DFT results

Calculations on a coherent epitaxial V layer on clean c-TaN(100) with r2SCAN+rVV10 (remark: this method missed its lab check on wetting; includes a change of the substrate itself; a soft, vacancy-free slab, unlike the real crystal) yield an energy change per atom on transferring metal from its unstrained bulk to monolayer 3 of -0.12 eV.